First-principles data

Compound; Symmetry; Method; Enthalpy of formation [eV/atom]
orthorhombic Mn2CoO4; Imma; r2SCAN+U+rVV10; -1.8
YPdSi; P4/nmm; DFT-r2SCAN; -0.9
monoclinic SbTe4SI3; P2_1/m; r2SCAN+D4; -0.2
KCaBi; P4/nmm; r2SCAN+rVV10; -0.9
Sr2LaVO6; Cmc21; DFT-PBE; -3.0
orthorhombic Na2H3F5; Amm2; DFT-HSE06; -2.2
Mn6NiSb6; P-62m; DFT-r2SCAN; -0.2
rhombohedral VInI3; R-3; r2SCAN+rVV10; -0.6
hexagonal Ir2CoGdB2; P6_222; DFT-r2SCAN; -0.6
tetragonal PtBa2O2; I4/mmm; DFT-r2SCAN; -2.2
trigonal Ta2MgBa3O9; P-3m1; r2SCANh; -3.3
orthorhombic ScH6B; Pban; DFT-PBE; -0.3